DFT results

| Crystal | Symmetry | Functional | Isotropic aggregate VS [km/s] | θD from elastic constants [K] |
|---|---|---|---|---|
| NbTa₅ | No. 166 | MACE-MPA-0 (machine-learned potential) | 2.126 | 268.1 |
| Ag3AuO6 | P1 | SevenNet-l3i5 (machine-learned potential) | 1.929 | 269.1 |
| ordered Mg₀.₅Zn₀.₂₅Hg₀.₂₅Te | No. 6 | DFT (r2SCAN) | 1.734 | 180.8 |
| HgBe₃Te₃S | No. 160 | MACE-MPA-0 (machine-learned potential) | 2.361 | 272.9 |
| Cr₂Mn₃Ta | No. 65 | PET-OMat-S (machine-learned potential) | 3.013 | 432.6 |
| Pb₇SnIr₂ | No. 8 | PET-MAD-S 1.6 (machine-learned potential) | 1.292 | 144.2 |
| Ca₂Sr₂CdO₅ | No. 8 | SevenNet-l3i5 (machine-learned potential) | 3.231 | 429.9 |
| Nb₃Ta₂Te₄ | No. 8 | DFT-PBEsol | 2.129 | 256.2 |